Relaxed structures from a DFT study of SiH3SiHSiH3 adsorbed on Si-terminated tetragonal WSi2(112) precovered with 4.0 N(CH3)2 per nm²

They can include metastable forms and reference structures, such as a clean host or a free molecule. Learned potentials proposed many of the starting structures, and made any amorphous part.

A slab (C10H37N5Si63W24), relaxed in rev-vdW-DF2 with the first 48 atoms held:
139
Lattice="12.8777 0 0 -3.2607 9.6582 0 0 0 27.5" pbc="T T F"
Si 3.079 3.092 6
Si 9.518 3.092 6
Si -0.154 6.311 6
Si 6.285 6.311 6
Si 3.051 9.531 6
Si 9.49 9.531 6
Si 5.51 2.3 6.67
Si 11.949 2.3 6.67
Si 2.276 5.519 6.67
Si 8.715 5.519 6.67
Si -0.957 8.739 6.67
Si 5.482 8.739 6.67
W 1.479 1.485 7.322
W 7.918 1.485 7.322
W 4.685 4.705 7.322
W 11.124 4.705 7.322
W 1.451 7.924 7.322
W 7.89 7.924 7.322
Si 3.887 0.671 7.973
Si 10.326 0.671 7.973
Si 0.654 3.89 7.973
Si 7.093 3.89 7.973
Si 3.86 7.109 7.973
Si 10.299 7.109 7.973
Si 3.085 3.098 8.643
Si 9.524 3.098 8.643
Si -0.148 6.317 8.643
Si 6.29 6.317 8.643
Si 3.057 9.537 8.643
Si 9.496 9.537 8.643
W 5.493 2.283 9.294
W 11.932 2.283 9.294
W 2.26 5.503 9.294
W 8.699 5.503 9.294
W -0.973 8.722 9.294
W 5.465 8.722 9.294
Si 1.462 1.468 9.946
Si 7.901 1.468 9.946
Si 4.668 4.688 9.946
Si 11.107 4.688 9.946
Si 1.435 7.907 9.946
Si 7.874 7.907 9.946
Si 3.893 0.676 10.616
Si 10.332 0.676 10.616
Si 0.66 3.896 10.616
Si 7.099 3.896 10.616
Si 3.866 7.115 10.616
Si 10.304 7.115 10.616
W 3.079 3.102 11.239
W 3.055 9.533 11.236
W 9.522 3.099 11.269
W -0.148 6.319 11.257
W 6.288 6.315 11.273
W 9.497 9.536 11.267
Si 5.509 2.299 11.871
Si 11.947 2.306 11.885
Si 2.283 5.529 11.885
Si 8.71 5.526 11.902
Si -0.963 8.735 11.882
Si 5.492 8.73 11.887
Si 1.449 1.462 12.771
Si 7.887 1.469 12.768
Si 4.655 4.688 12.788
Si 11.098 4.689 12.789
Si 1.413 7.892 12.791
Si 7.862 7.902 12.823
W 3.9 0.699 13.124
W 10.343 0.694 13.143
W 0.681 3.922 13.141
W 7.099 3.894 13.145
W 3.884 7.145 13.169
W 10.321 7.129 13.166
Si 3.01 3.066 13.826
Si 2.964 9.523 13.805
Si 9.49 3.058 13.873
Si -0.197 6.269 13.871
Si 6.248 6.277 13.902
Si 9.453 9.502 13.875
Si 12.058 2.316 14.507
Si 5.414 2.475 14.489
Si 8.741 5.483 14.52
Si 2.327 5.622 14.53
Si -0.871 8.79 14.509
Si 5.362 9.029 14.511
H 1.416 9.296 16.043
N 5.242 2.532 16.217
N -0.607 8.769 16.237
N 5.145 9.39 16.197
H 10.14 0.912 16.276
H 1.003 1.126 16.282
H 3.37 1.567 16.349
N -0.739 2.318 16.258
H 0.477 4.491 16.345
N 2.319 5.49 16.266
H 8.018 8.63 16.344
H 7.132 3.406 16.422
H 3.333 8.373 16.443
H 4.247 6.307 16.509
H 10.37 3.391 16.583
C 0.765 8.72 16.712
H 1.144 7.682 16.751
C 9.229 0.721 16.856
C 4.022 2.223 16.942
Si 8.98 5.652 16.891
H -2.551 8.303 16.854
C 0.278 1.576 16.975
H 8.676 1.672 16.975
C 6.219 3.243 17.014
C 1.209 4.949 17.022
H 10.451 5.884 17
C 3.972 9.078 16.982
C 11.252 3.038 17.137
C 3.427 5.891 17.112
H 6.65 0.338 17.189
H 3.455 3.138 17.185
H 5.846 4.231 17.349
C -1.537 8.366 17.265
Si 7.85 7.617 17.429
H -0.183 0.772 17.579
H -1.144 3.922 17.598
H 0.705 5.736 17.62
H 6.4 7.292 17.604
H 0.84 2.23 17.669
H 1.559 4.178 17.733
H 3.816 5.027 17.681
H -1.274 7.382 17.693
H 0.835 9.154 17.724
H 9.516 0.38 17.871
H 4.259 1.713 17.894
H 6.479 2.659 17.917
H 3.108 6.643 17.856
H 10.906 2.387 17.96
H 4.259 8.629 17.952
H -1.536 9.101 18.094
H 8.335 8.226 18.714
Si 8.582 4.5 18.919
H 8.736 3.015 18.954
H 7.229 4.83 19.466
H 9.597 5.077 19.859

A slab (C10H37N5Si63W24), relaxed in rev-vdW-DF2 with the first 48 atoms held:
139
Lattice="12.8777 0 0 -3.2607 9.6582 0 0 0 27.5" pbc="T T F"
Si 3.079 3.092 6
Si 9.518 3.092 6
Si -0.154 6.311 6
Si 6.285 6.311 6
Si 3.051 9.531 6
Si 9.49 9.531 6
Si 5.51 2.3 6.67
Si 11.949 2.3 6.67
Si 2.276 5.519 6.67
Si 8.715 5.519 6.67
Si -0.957 8.739 6.67
Si 5.482 8.739 6.67
W 1.479 1.485 7.322
W 7.918 1.485 7.322
W 4.685 4.705 7.322
W 11.124 4.705 7.322
W 1.451 7.924 7.322
W 7.89 7.924 7.322
Si 3.887 0.671 7.973
Si 10.326 0.671 7.973
Si 0.654 3.89 7.973
Si 7.093 3.89 7.973
Si 3.86 7.109 7.973
Si 10.299 7.109 7.973
Si 3.085 3.098 8.643
Si 9.524 3.098 8.643
Si -0.148 6.317 8.643
Si 6.29 6.317 8.643
Si 3.057 9.537 8.643
Si 9.496 9.537 8.643
W 5.493 2.283 9.294
W 11.932 2.283 9.294
W 2.26 5.503 9.294
W 8.699 5.503 9.294
W -0.973 8.722 9.294
W 5.465 8.722 9.294
Si 1.462 1.468 9.946
Si 7.901 1.468 9.946
Si 4.668 4.688 9.946
Si 11.107 4.688 9.946
Si 1.435 7.907 9.946
Si 7.874 7.907 9.946
Si 3.893 0.676 10.616
Si 10.332 0.676 10.616
Si 0.66 3.896 10.616
Si 7.099 3.896 10.616
Si 3.866 7.115 10.616
Si 10.304 7.115 10.616
W 3.079 3.102 11.239
W 3.055 9.533 11.236
W 9.522 3.099 11.269
W -0.148 6.318 11.257
W 6.288 6.314 11.273
W 9.498 9.536 11.267
Si 5.51 2.299 11.871
Si 11.947 2.306 11.885
Si 2.283 5.528 11.885
Si 8.71 5.526 11.902
Si -0.963 8.735 11.881
Si 5.492 8.73 11.887
Si 1.45 1.462 12.77
Si 7.887 1.468 12.77
Si 4.656 4.687 12.788
Si 11.099 4.688 12.789
Si 1.414 7.891 12.79
Si 7.863 7.902 12.823
W 3.901 0.699 13.123
W 10.344 0.693 13.143
W 0.681 3.921 13.141
W 7.1 3.894 13.145
W 3.885 7.144 13.169
W 10.322 7.129 13.167
Si 3.01 3.065 13.825
Si 2.965 9.523 13.806
Si 9.491 3.056 13.874
Si -0.196 6.268 13.87
Si 6.249 6.277 13.902
Si 9.454 9.501 13.875
Si 12.062 2.313 14.508
Si 5.415 2.473 14.489
Si 8.743 5.481 14.521
Si 2.326 5.622 14.531
Si -0.866 8.786 14.508
Si 5.364 9.024 14.51
H 1.42 9.302 16.044
N 5.24 2.528 16.217
N -0.601 8.763 16.235
N 5.149 9.38 16.196
H 10.14 0.907 16.276
H 1.011 1.121 16.279
H 3.371 1.556 16.344
N -0.733 2.309 16.259
H 0.456 4.517 16.342
N 2.313 5.49 16.267
H 8.026 8.626 16.346
H 7.128 3.403 16.429
H 3.342 8.355 16.442
H 4.25 6.285 16.515
H 10.374 3.378 16.587
C 0.771 8.722 16.712
H 1.155 7.686 16.752
H -2.543 8.287 16.847
C 9.229 0.714 16.855
C 4.015 2.22 16.936
Si 8.978 5.644 16.894
C 0.287 1.569 16.974
H 8.673 1.663 16.974
C 6.214 3.238 17.018
C 1.197 4.959 17.021
H 10.45 5.872 17
C 3.977 9.063 16.981
C 11.256 3.026 17.141
C 3.424 5.878 17.116
H 6.651 0.321 17.188
H 3.441 3.135 17.165
C -1.531 8.352 17.26
H 5.84 4.225 17.354
Si 7.854 7.613 17.43
H -0.172 0.763 17.578
H -1.142 3.909 17.604
H 0.706 5.748 17.627
H 6.403 7.294 17.604
H 0.849 2.223 17.667
H 1.538 4.177 17.725
H 3.802 5.01 17.686
H -1.265 7.365 17.682
H 0.837 9.158 17.724
H 9.517 0.374 17.87
H 4.247 1.722 17.894
H 6.472 2.652 17.921
H 3.111 6.634 17.859
H 10.911 2.371 17.962
H 4.266 8.615 17.951
H -1.533 9.081 18.093
H 8.34 8.221 18.715
H 8.732 3.004 18.95
Si 8.579 4.489 18.92
H 7.226 4.818 19.468
H 9.594 5.063 19.862

A slab (C10H37N5Si63W24), relaxed in rev-vdW-DF2 with the first 48 atoms held:
139
Lattice="12.8777 0 0 -3.2607 9.6582 0 0 0 27.5" pbc="T T F"
Si 3.079 3.092 6
Si 9.518 3.092 6
Si -0.154 6.311 6
Si 6.285 6.311 6
Si 3.051 9.531 6
Si 9.49 9.531 6
Si 5.51 2.3 6.67
Si 11.949 2.3 6.67
Si 2.276 5.519 6.67
Si 8.715 5.519 6.67
Si -0.957 8.739 6.67
Si 5.482 8.739 6.67
W 1.479 1.485 7.322
W 7.918 1.485 7.322
W 4.685 4.705 7.322
W 11.124 4.705 7.322
W 1.451 7.924 7.322
W 7.89 7.924 7.322
Si 3.887 0.671 7.973
Si 10.326 0.671 7.973
Si 0.654 3.89 7.973
Si 7.093 3.89 7.973
Si 3.86 7.109 7.973
Si 10.299 7.109 7.973
Si 3.085 3.098 8.643
Si 9.524 3.098 8.643
Si -0.148 6.317 8.643
Si 6.29 6.317 8.643
Si 3.057 9.537 8.643
Si 9.496 9.537 8.643
W 5.493 2.283 9.294
W 11.932 2.283 9.294
W 2.26 5.503 9.294
W 8.699 5.503 9.294
W -0.973 8.722 9.294
W 5.465 8.722 9.294
Si 1.462 1.468 9.946
Si 7.901 1.468 9.946
Si 4.668 4.688 9.946
Si 11.107 4.688 9.946
Si 1.435 7.907 9.946
Si 7.874 7.907 9.946
Si 3.893 0.676 10.616
Si 10.332 0.676 10.616
Si 0.66 3.896 10.616
Si 7.099 3.896 10.616
Si 3.866 7.115 10.616
Si 10.304 7.115 10.616
W 3.084 3.095 11.255
W 9.52 3.098 11.259
W -0.149 6.322 11.271
W 6.296 6.315 11.252
W 3.057 9.534 11.254
W 9.491 9.538 11.252
Si 5.507 2.296 11.879
Si 11.951 2.3 11.887
Si 2.263 5.531 11.9
Si 8.72 5.517 11.884
Si -0.951 8.742 11.887
Si 5.474 8.746 11.899
Si 7.889 7.906 12.74
Si 7.896 1.445 12.787
Si 1.447 1.451 12.791
Si 4.665 4.667 12.757
Si 11.096 4.686 12.793
Si 1.424 7.896 12.815
W 3.916 0.701 13.149
W 7.109 3.904 13.145
W 3.89 7.116 13.134
W 10.311 7.132 13.134
W 10.353 0.701 13.165
W 0.667 3.903 13.151
Si 6.277 6.246 13.831
Si 3.046 3.018 13.852
Si 9.469 3.059 13.859
Si -0.186 6.267 13.897
Si 3.034 9.432 13.867
Si 9.448 9.487 13.866
Si 5.689 2.243 14.495
Si 11.966 2.424 14.516
Si 2.623 5.35 14.532
Si 8.793 5.512 14.494
Si 5.786 8.586 14.523
Si -0.988 8.822 14.507
H 2.384 1.446 16.227
N 5.742 2.187 16.23
N 11.821 2.523 16.238
H 7.059 3.816 16.327
N 2.707 5.336 16.28
N 5.683 8.358 16.255
N -1.153 8.981 16.258
H 8.772 9.061 16.275
H 4.512 0.506 16.408
H 10.35 1.04 16.382
H 0.461 3.966 16.405
H 4.795 6.414 16.449
H 2.117 7.348 16.398
H 8.168 0.642 16.509
H 3.418 3.371 16.504
H 0.735 0.908 16.587
H 6.568 6.458 16.591
C 1.797 0.666 16.746
H -0.321 7.126 16.733
H 10.787 5.762 16.763
Si 9.293 5.899 16.806
C 5.644 7.013 16.826
C 5.038 1.225 17.049
C 10.786 1.841 16.99
C 6.559 3.102 16.998
C -0.254 3.425 17.042
C 4.968 9.343 17.05
C 3.119 4.23 17.117
C 2.313 6.491 17.059
C -0.457 8.115 17.19
H 9.983 2.54 17.292
H 3.933 9.012 17.254
Si 8.872 8.126 17.436
H 0.539 8.5 17.479
H 7.331 2.555 17.572
H -0.888 4.168 17.56
H 1.402 6.273 17.646
H 5.738 0.675 17.705
H 4.299 1.717 17.709
H 5.949 3.67 17.726
H 3.991 4.524 17.735
H 2.014 0.734 17.824
H 0.304 2.863 17.817
H 2.318 3.914 17.812
H 3.103 6.778 17.777
H 11.203 1.391 17.911
H 5.583 7.078 17.924
H 5.472 9.515 18.02
H -1.043 7.981 18.116
H 7.601 8.192 18.22
H 9.907 8.604 18.4
Si 8.704 4.949 18.89
H 8.98 3.494 19.095
H 7.265 5.193 19.217
H 9.523 5.696 19.901

A slab (C10H37N5Si63W24), relaxed in rev-vdW-DF2 with the first 48 atoms held:
139
Lattice="12.8777 0 0 -3.2607 9.6582 0 0 0 27.5" pbc="T T F"
Si 3.079 3.092 6
Si 9.518 3.092 6
Si -0.154 6.311 6
Si 6.285 6.311 6
Si 3.051 9.531 6
Si 9.49 9.531 6
Si 5.51 2.3 6.67
Si 11.949 2.3 6.67
Si 2.276 5.519 6.67
Si 8.715 5.519 6.67
Si -0.957 8.739 6.67
Si 5.482 8.739 6.67
W 1.479 1.485 7.322
W 7.918 1.485 7.322
W 4.685 4.705 7.322
W 11.124 4.705 7.322
W 1.451 7.924 7.322
W 7.89 7.924 7.322
Si 3.887 0.671 7.973
Si 10.326 0.671 7.973
Si 0.654 3.89 7.973
Si 7.093 3.89 7.973
Si 3.86 7.109 7.973
Si 10.299 7.109 7.973
Si 3.085 3.098 8.643
Si 9.524 3.098 8.643
Si -0.148 6.317 8.643
Si 6.29 6.317 8.643
Si 3.057 9.537 8.643
Si 9.496 9.537 8.643
W 5.493 2.283 9.294
W 11.932 2.283 9.294
W 2.26 5.503 9.294
W 8.699 5.503 9.294
W -0.973 8.722 9.294
W 5.465 8.722 9.294
Si 1.462 1.468 9.946
Si 7.901 1.468 9.946
Si 4.668 4.688 9.946
Si 11.107 4.688 9.946
Si 1.435 7.907 9.946
Si 7.874 7.907 9.946
Si 3.893 0.676 10.616
Si 10.332 0.676 10.616
Si 0.66 3.896 10.616
Si 7.099 3.896 10.616
Si 3.866 7.115 10.616
Si 10.304 7.115 10.616
W 3.078 3.102 11.251
W 9.522 3.101 11.251
W -0.156 6.312 11.26
W 6.293 6.315 11.262
W 3.061 9.539 11.259
W 9.499 9.531 11.269
Si 5.517 2.308 11.893
Si 11.945 2.309 11.895
Si 2.276 5.522 11.882
Si 8.71 5.52 11.904
Si -0.953 8.721 11.879
Si 5.47 8.75 11.888
Si 1.468 1.469 12.746
Si 7.906 1.463 12.789
Si 4.654 4.674 12.78
Si 11.109 4.675 12.771
Si 1.411 7.892 12.826
Si 7.882 7.898 12.761
W 3.903 0.698 13.096
W 10.356 0.687 13.127
W 3.875 7.124 13.14
W 0.682 3.914 13.168
W 7.108 3.91 13.154
W 10.315 7.123 13.193
Si 9.507 3.019 13.842
Si 3.048 3.036 13.864
Si 6.25 6.24 13.867
Si -0.208 6.262 13.88
Si 3.024 9.49 13.86
Si 9.487 9.5 13.871
Si -0.738 2.222 14.539
Si 5.475 2.317 14.534
Si 2.36 5.578 14.498
Si 5.79 8.591 14.485
Si -0.874 8.877 14.475
Si 8.862 5.446 14.567
H 8.429 1.13 16.051
H 7.716 3.314 16.074
H 1.491 9.434 16.089
N 2.35 5.621 16.228
H 1.262 7.678 16.247
N -0.534 8.824 16.194
N 5.753 8.771 16.218
N 11.913 2.117 16.269
N 8.646 5.195 16.283
H 3.95 6.963 16.309
H 11.849 0.012 16.367
H -1.394 4.178 16.439
H 0.847 4.193 16.459
C 0.87 8.659 16.563
H 1.618 1.952 16.721
H 6.431 6.848 16.732
C 8.388 0.297 16.771
Si 4.877 2.527 16.87
C 7.973 4.048 16.851
H -1.328 6.978 16.888
H 9.17 7.12 16.913
H -2.439 8.379 16.887
H 7.323 0.108 17.023
C 11.868 0.888 17.034
C 1.292 5.026 17.015
C 3.298 6.404 16.994
C 11.512 3.268 17.057
H 4.868 4.019 17.058
C -1.405 8.07 17.063
C 6.169 7.803 17.211
H 0.493 5.758 17.251
C 9.033 6.12 17.328
H 7.039 4.359 17.354
H 10.5 3.105 17.472
H 8.605 3.554 17.61
H 3.921 5.75 17.631
H 8.897 0.618 17.696
H -0.135 0.8 17.708
H 10.958 0.854 17.658
Si 2.752 1.915 17.688
H 2.787 7.128 17.657
H 0.973 8.753 17.656
H 9.96 5.804 17.843
H 7.056 8.166 17.765
H -0.684 3.435 17.912
H 1.688 4.643 17.967
H 5.375 7.615 17.955
H 8.24 6.174 18.094
H -1.164 8.269 18.122
H 2.794 0.63 18.443
Si 5.992 1.802 18.829
H 2.49 2.933 18.76
H 5.854 0.325 19.026
H 7.442 2.135 18.973
H 5.277 2.466 19.968

A slab (C10H30N5Si60W24), relaxed in rev-vdW-DF2 with the first 48 atoms held:
129
Lattice="12.8777 0 0 -3.2607 9.6582 0 0 0 27.5" pbc="T T F"
Si 3.079 3.092 6
Si 9.518 3.092 6
Si -0.154 6.311 6
Si 6.285 6.311 6
Si 3.051 9.531 6
Si 9.49 9.531 6
Si 5.51 2.3 6.67
Si 11.949 2.3 6.67
Si 2.276 5.519 6.67
Si 8.715 5.519 6.67
Si -0.957 8.739 6.67
Si 5.482 8.739 6.67
W 1.479 1.485 7.322
W 7.918 1.485 7.322
W 4.685 4.705 7.322
W 11.124 4.705 7.322
W 1.451 7.924 7.322
W 7.89 7.924 7.322
Si 3.887 0.671 7.973
Si 10.326 0.671 7.973
Si 0.654 3.89 7.973
Si 7.093 3.89 7.973
Si 3.86 7.109 7.973
Si 10.299 7.109 7.973
Si 3.085 3.098 8.643
Si 9.524 3.098 8.643
Si -0.148 6.317 8.643
Si 6.29 6.317 8.643
Si 3.057 9.537 8.643
Si 9.496 9.537 8.643
W 5.493 2.283 9.294
W 11.932 2.283 9.294
W 2.26 5.503 9.294
W 8.699 5.503 9.294
W -0.973 8.722 9.294
W 5.465 8.722 9.294
Si 1.462 1.468 9.946
Si 7.901 1.468 9.946
Si 4.668 4.688 9.946
Si 11.107 4.688 9.946
Si 1.435 7.907 9.946
Si 7.874 7.907 9.946
Si 3.893 0.676 10.616
Si 10.332 0.676 10.616
Si 0.66 3.896 10.616
Si 7.099 3.896 10.616
Si 3.866 7.115 10.616
Si 10.304 7.115 10.616
W 3.087 3.092 11.262
W 9.52 3.096 11.257
W -0.156 6.323 11.266
W 6.295 6.314 11.251
W 3.053 9.536 11.26
W 9.495 9.531 11.26
Si 5.511 2.294 11.883
Si 11.95 2.307 11.882
Si 2.273 5.524 11.887
Si 8.719 5.52 11.871
Si -0.965 8.747 11.895
Si 5.472 8.748 11.89
Si 7.877 7.906 12.745
Si 1.461 1.448 12.8
Si 7.893 1.446 12.803
Si 4.663 4.668 12.764
Si 11.112 4.669 12.775
Si 1.444 7.899 12.773
W 10.354 0.695 13.143
W 0.675 3.908 13.143
W 3.882 7.118 13.133
W 3.917 0.695 13.17
W 7.118 3.914 13.164
W 10.316 7.136 13.169
Si 6.25 6.254 13.834
Si 3.054 3.035 13.863
Si 9.507 3.009 13.868
Si -0.141 6.258 13.865
Si 3.048 9.44 13.881
Si 9.469 9.486 13.874
Si 8.863 5.448 14.332
Si -0.756 2.274 14.502
Si 5.659 2.262 14.516
Si 2.549 5.404 14.517
Si -0.724 8.642 14.528
Si 5.797 8.587 14.504
N 11.957 2.391 16.229
H 2.082 7.518 16.248
H 2.189 1.096 16.296
N 5.724 2.27 16.256
H 7.014 3.929 16.323
H 0.045 4.26 16.321
N 2.509 5.452 16.261
N 5.792 8.515 16.257
N -0.977 8.646 16.264
H 8.155 0.755 16.393
H 4.525 0.555 16.504
H 10.882 0.586 16.462
H -1.154 6.557 16.503
H 2.849 3.4 16.577
H 6.83 6.705 16.574
C 1.84 0.231 16.879
H 0.734 0.283 16.923
C -0.639 3.638 16.917
H 5.076 6.592 16.903
C 11.089 1.522 16.999
C 6.504 3.237 17.008
C 2.182 6.684 16.96
C 5.963 7.256 16.97
C -1.504 7.489 16.968
H 10.262 7.471 16.963
C 4.961 9.474 16.964
C 5.012 1.336 17.106
H 11.306 4.214 17.097
C 2.766 4.338 17.148
H 3.93 9.098 17.109
H 10.118 2.018 17.21
H 1.226 6.585 17.509
H 7.269 2.732 17.631
H 4.238 1.85 17.707
H 5.86 3.829 17.687
H 3.714 4.481 17.704
H 2.965 6.949 17.696
H 5.705 0.848 17.817
H 2.229 0.316 17.911
H -0.177 3.437 17.901
H 1.958 4.219 17.893
H 8.648 0.041 17.959
H 11.556 1.276 17.972
H -1.166 7.502 18.02
H 6.16 7.463 18.037
